Calculated properties

elementary step CH2CC(O)O* + O* → CHCC(O)O* + OH* on Ir(100)
functional: RPBE//rev-vdW-DF2
ETS − EIS, with the reactants adsorbed separately as the initial state: 1.23 eV

C on O's site with added H near the interface of amorphous SiO2 on β-Ga2O3(-201), β-Ga2O3, 3.2 Å from interface 1
functional: r²SCAN
remark: one site in one model; one charge is only metastable; the passivant doesn't stay bonded at the defect; includes a wider rearrangement of the stack; an unsure charge correction; its depth differs with its charge; the same calculation in HSE06 missed its lab check
ε(+5/+4) above the β-Ga2O3 valence band maximum: 3.54 eV

aqueous-phase Si–O bond cleavage of Si(NH2)3–OSiH3 (silicon oxynitride cluster) by HF alongside HCl, with 3 extra water molecules treated explicitly, 1 mol L⁻¹ preassembled etchant, via an associative pathway
functional: ωB97M-V/SMD//B3LYP-D4
remark: this method missed its lab check
electronic energy of INT3 (adduct) relative to the separated reactants: -173.7 kJ mol⁻¹
Eel(TS4, H transfer) − Eel(separated reactants): -158.1 kJ mol⁻¹
electronic energy of INT4 (adduct) relative to the separated reactants: -161.9 kJ mol⁻¹
electronic energy of the fifth saddle point (breaking of the silicon–oxygen bond) measured from the separated-reactant limit: -158.3 kJ mol⁻¹
Eel(product complex) − Eel(separated reactants): -247.7 kJ mol⁻¹

amorphous Ga-Zn oxide (Ga:Zn = 1:1), Ga atom (bonded to 4 O; to 5 O without the defect; 1.97 Å from the defect) at an O vacancy (charge +2; the missing O was bonded to 2 Ga and 1 Zn; nearest metals Ga at 1.6 Å, Ga at 2.0 Å, Zn at 2.0 Å, Zn at 3.0 Å and Zn at 3.4 Å)
functional: r²SCAN
remark: not checked against measurements; a learned potential made the glass; includes a lasting rearrangement of the glass; without the cell's charged background, about 0.2 eV higher per unit of positive charge; with the core hole its sign may differ
initial-state Ga 1s binding energy relative to the average for gallium in the defect-free film: -0.48 eV
Ga 1s binding energy shift without final-state effects, relative to the same atom in the absence of the defect: -0.02 eV

atomic H adsorbed on Al-terminated D023-ZrAl3(110)
functional: optB88-vdW//rev-vdW-DF2
remark: the same calculation in rev-vdW-DF2 missed its lab check
E_f [reference species: H2(g)]: -0.28 eV

(101)-oriented alpha-cristobalite SiO2 with 4.9 Q3 Si-OH surface sites per nm², band of the bend of OH bonded to Si (mixed with the Si-O stretch of OH bonded to Si; the lower in wavenumber of 2 such; 2 modes per cell) at the reacting site after the step Hf-O-H* + AlMe3 → Hf-O-AlMe2* + CH4 (earlier: HfCl4 binds at O-H and loses Cl as HCl, then H2O replaces the grafted group's Cl with OH, releasing HCl (three times)), 1.6 nm² per periodic cell
functional: PBEsol
remark: such values missed their lab check in r2SCAN+rVV10; the product may have lower forms
harmonic band position averaged over modes with intensities as weights: 880 cm⁻¹

bare β-Si3N4(10-10), surface Si atom (bonded to 3 N, and to Cl of the adsorbate; 0.5 Å above the adsorbate-free surface's top heavy atom; one of 2 alike) beside reacted AlCl3 (split into AlCl (on N) and 2 × Cl (on Si)), coverage 0.76 per nm²
functional: HSE06 ΔSCF on r²SCAN+rVV10 geometries
remark: its lab check passed, but had no case like this; other products may be lower
EB(Si 2p3/2) (adsorbate-free surface E_vac = 0, calibrated to one experimental line): 108.28 eV
EB(Si 2p3/2) − EB(substrate Si 2p3/2): 0.84 eV

Al(dmap)(CH3) adsorbed on Al/Ni-terminated NiAl(110) precovered with 3.2 Al(CH3) per nm², 0.94 nm² cell, dmap: 1-dimethylamino-2-propoxide
functional: rev-vdW-DF2
shortest Al–Ni bond length between adsorbate and surface: 2.40 angstrom
shortest Al_ads–Al_surf distance: 2.88 angstrom
shortest O–Al bond length between adsorbate and surface: 1.95 angstrom
r(Al–C) within the adsorbate: 1.99 angstrom
intramolecular C–C bond length of the adsorbed species: 1.52 angstrom
r(Al–O) within the adsorbate: 1.87 angstrom

amorphous In-Zn mixed oxide with a molar In-to-Zn ratio of 1:3, Zn atom (bonded to 4 O at 1.95 to 2.07 Å), pristine structure from quench run 7
functional: HSE06 on r²SCAN geometries
remark: such values missed their lab check; a learned potential made the glass
nuclear quadrupole coupling constant C_Q of ⁶⁷Zn: -21.1 MHz

Zn on B's site beside an adatom of H in free-standing monolayer h-BN
functional: HSE06
stable defect charge q (EF = midgap): 0.00 e
most positive stable charge state: 0.00 e
stable charge state, min.: -1 e

aqueous-phase reaction between S(O)2(OH)(OOH) and SiH4 forming H2SO4 and SiH3(OH), purely implicit solvation in pure water, undissociated molecules at 1 M
functional: r²SCAN-D4/SMD//B3LYP-D4
remark: checked against only a few measurements
Gibbs free energy change for the reaction at 25 °C: -422.7 kJ mol⁻¹

polar dissociation of an isolated TiF4(C2H4) molecule to TiF4⁻ and C2H4⁺ by electron impact
functional: CCSD(T)//ωB97X-D3(BJ)
remark: not checked against measurements; some of this molecule's thresholds have a large triples correction
thermochemical reaction threshold ΔE(0 K): 8.98 eV

amorphous In-Zn mixed oxide with a molar In-to-Zn ratio of 2:1, In atom (with a share of the trapped electrons; neighbours O at 2.13, 2.17 and 2.25 Å; nearest metal Zn at 2.65 Å; 4.25 Å from the defect) at interstitial H (charge -1; as a hydroxyl; nearest metals Zn at 2.4 Å, Zn at 2.5 Å, Zn at 2.5 Å, Zn at 2.6 Å and In at 3.0 Å)
functional: r²SCAN
remark: such values missed their lab check, which had only other elements; a learned potential made the glass; it may ionize in a larger cell; metals trap two of the electrons, and in HSE06 such forms are almost never as stable as charge +1; the sign means little, as η is near 1
QCC C_Q for In-115: 272 MHz
EFG tensor asymmetry: 0.87

Zn-O bond-breaking reaction between HF and Zn(OH)(H2O)2-OGa(OH)2(H2O) in water (model cluster for oxides of In, Ga, Zn or Sn, including IGZO and ITO), microsolvated by 3 extra waters, 1 mol/L etchant, metal binds the entering ligand first
functional: ωB97M-V/C-PCM//B3LYP-D4
remark: this method missed its lab check; the change with temperature is unreliable; the metal has fewer neighbors than in many solids, so may react far more easily than its film; the metal may hold too few waters; ωB97M-V's barriers on metals are below measured ones; forms with a further bridge, which can be much lower, were left out
log10 of the pseudo-first-order Eyring rate constant per bond in s⁻¹ at 80 °C and 1 mol/L etchant: 7.5

cubic OsAl in Pm-3m, vacancy-mediated Si diffusion, starting from Si_Os + V_Os, lowest-energy pair with Si moved to the Al site
functional: optB86b-vdW on r²SCAN geometries
remark: the same calculation in r2SCAN missed its lab check; an upper bound
extrinsic diffusion activation energy (fixed vacancy concentration): 1.57 eV

a single Sn adatom on Mg(0001)
functional: r²SCAN+rVV10
shortest interatomic distance to Mg at the top of the lowest hopping barrier: 2.85 angstrom
elevation above the unadsorbed surface's outermost atom at the activated state of the easiest hop: 2.09 angstrom
size of the adatom's Hirshfeld spin moment at the activated state of the easiest hop: 0.00 μ_B

Hf(NEtMe)4 adsorbed on bare In0.5Ga0.5As(110), not dissociated, surface concentration 0.51E14 cm-2
functional: r²SCAN+rVV10
remark: the alloy is an ordered stand-in
substrate deformation energy E_def,sub: 0.70 eV
distortion energy of the adsorbate, E_dist,ads: 1.76 eV
interaction energy of the deformed adsorbate and surface: -4.29 eV
Ec^nl contribution to E_ads: -1.01 eV

cubic molybdenum in Im-3m, decohesion at a (100) layer of interstitial nitrogen atoms, 1 N per 4 primitive in-plane unit cells (planar density 2.52 × 10¹⁴ cm⁻²), electrically neutral cell, fracture plane between layers initially 1.58 Å apart
functional: r²SCAN
remark: not checked against measurements; r2SCAN probably overstates the clean faces' magnetism
change in rigid work of separation per N atom relative to the pure crystal: -2.04 eV
critical cleavage stress σc for rigid separation: 39.5 GPa
change in peak cohesive stress (σ_max − σ_max,pure)/σ_max,pure: -7.9 %

aqueous cleavage of the Ge-Ge bond of GeH2-Ge on an edge of a ten-atom cage cut from germanium and capped with H, as on a (100) face (a cluster model of germanium) by HF2⁻, 1 M etchant, +3 explicit H2O, direct reaction, no adduct formed
functional: PBE0-D3(BJ)/SMD//B3LYP-D4
remark: this method missed its lab check
reactant-complex free energy at 25 °C, referenced to the free reactants: 25.1 kJ mol⁻¹
Gibbs free energy of the intermediate (bond cleaved, new group on the central atom) relative to the separated reactants at 25 °C: 131.9 kJ mol⁻¹
G_rel of the 2nd TS (H transfer, 25 °C, reference: reactants at infinite separation): 140.8 kJ mol⁻¹
Gibbs free energy of the product complex relative to the separated reactants at 25 °C: 62.9 kJ mol⁻¹

SiH(NMe2)3 adsorbed on fluorinated β-Ga2O3(010), with 2.9 terminal F and 8.7 bridging F per nm², not dissociated, surface concentration 0.73E14 cm-2
functional: RPBE-D3//r²SCAN+rVV10
remark: not checked against measurements; the surface is metastable, as it has a lower form
adsorption energy, defined as E(adsorbate/surface) − E(surface) − E(free adsorbate): -2.20 eV

LaF3(0001), ligand transfer F* + Ga(CH3)3 → CH3* + GaF(CH3)2, which hands CH3 to a top La atom (originally bonded to 9 F), 1.33 nm² cell
functional: HSE06-D3(BJ)//r²SCAN+rVV10
remark: r2SCAN+rVV10 missed its lab check on barriers; a higher saddle may lie on the way; a lower path may exist; the ligand ends on another atom
maximum energy climb along the path through desorption, from any state to a later one: 2.70 eV

m-hafnia, C on the O site complexed with Sc on the Hf site, charge +1, spin 1, on the O site with 3 Hf at a mean 2.08 Å, about C1 symmetry, nucleus: O with 3 Hf at 2.05 to 2.12 Å, 2.74 Å from the atom with the most spin
functional: PBEsol on HSE06 geometries
remark: the ground state is unsure; the sign means little, as η is near 1
CQ(¹⁷O): 0.44 MHz

sapphire (aluminum oxide), F on the O site complexed with Zr on the Al site, charge +1, spin 1/2, about C1 symmetry, nucleus: Al with 6 O at 1.83 to 1.98 Å, 3.56 Å from the atom with the most spin
functional: r²SCAN on HSE06 geometries
²⁷Al nuclear quadrupole coupling constant (NQCC): -3.02 MHz
Voronoi atomic spin population ρ: 0.003 electrons

diamond(100)-(2×1), with one H on each dimer atom, after adsorbing 2.0 O per nm², reaction O(g) → O(surface), 1.01 nm² slab cell
functional: HSE06//r²SCAN+rVV10
remark: r2SCAN+rVV10 missed its lab check on metals; a rebuilt layer, which a real surface needn't reach
coverage-averaged reaction energy, 0 → this coverage: -4.37 eV

HCOOH* dissociation to COOH* and H* on the PhEt-covered Ru(10-15) surface (1.8 PhEt/nm²), 1.69 nm² cell, PhEt: ethylbenzene
functional: optB88-vdW//rev-vdW-DF2
remark: the same calculation in rev-vdW-DF2 missed its lab check on clean surfaces' barriers; the clean surface was searched harder than the layer; the saddle is mainly another motion than the bond's breaking; the clean surface's cell may differ in width; the clean surface's value is doubtful
ΔΔE_TS (covered − clean, each vs. gas phase): 0.00 eV

reaction HfCl4(C2H4)(g) + e⁻ → HfCl3(C2H4)⁻(g) + Cl(g)
functional: CCSD(T)//ωB97X-D3(BJ)
remark: not checked against measurements
thermochemical reaction threshold ΔE(0 K): 1.71 eV

polar Pca2_1 ZrO2(001) slab between the Ti faces of two TiN(111) electrodes shorted together, 8 cation planes thick, rock-salt TiN strained to fit the film, abrupt single-domain model, polarization counted from cubic fluorite, with 1/2 O removed and 1/2 N added for each outermost cation at its top interface, at the bottom electrode
functional: RPBE on r²SCAN+rVV10 geometries
remark: the same calculation in r2SCAN+rVV10 missed its lab check; a band edge is near the Fermi level in r2SCAN+rVV10, so carriers may spill into the film; electrons in the film probably pin an interface's barrier; includes any change in the interface's bonding
n-type Schottky barrier for P away from the electrode relative to P toward it: 0.54 eV

amorphous InGaZnO4 with 6.9 OH per nm², band of the Ga-O stretch of O bonded to Ga and Mo (mixed with the Mo-O stretch of O bonded to Ga and Mo; one mode per cell) at the reacting site before the step O-H* + O-MoO2Cl* → (O)2MoO2* + HCl (earlier: MoO2Cl2 binds at O-H and loses Cl as HCl), 1.2 nm² cell
functional: rev-vdW-DF2
remark: not checked against measurements; one small patch, and a learned potential made the glass; less sure, as it couples to atoms that were held
IIR per cell (E ⊥ surface): 5.4 km/mol

4H-SiC(11-20), clean before adsorbing 7.5 Br nm⁻², 1.07 nm² slab cell
functional: HSE06//r²SCAN+rVV10
remark: r2SCAN+rVV10 missed its lab check on level shifts
VBM of the upper half of the slab vs. vacuum: -6.81 eV
lowest unoccupied eigenvalue of the upper half of the slab, aligned to the vacuum level: -4.71 eV

α-PdCl2 (110), reaction Pd* + 2 Cl* + CH3OH(g) → Pd vacancy + PdCl(OCH3)(g) + HCl(g) at a top Pd atom (originally bonded to 4 Cl), 1.55 nm² slab cell
functional: HSE06-D3(BJ)//r²SCAN+rVV10
remark: r2SCAN+rVV10 missed its lab check on which materials etch
overall reaction energy, normalised to the number of atoms removed: 6.16 eV

gallium(III) nitride, Nb on the Ga site, defect charge +1, spin magnetic moment 1 μB
functional: r²SCAN + T-matrix
remark: not checked against measurements; the defect's scattering is probably a little low; a charged defect's resonance can depend on the cell's size; leaves out scattering by the defect's spin or reorientation
f_res,min from the phonon scattering phase shifts, sharp or broad resonance: 2.4 THz

hexagonal lanthana in P-3m1, N on the O site, N↑ − N↓ equivalent to 1 μB at q = 0 and 0 μB at q = -1
functional: DD-r²SCAN
(0/−1) acceptor level above the valence band: 2.90 eV
(0/−1) acceptor level below the conduction band: 3.13 eV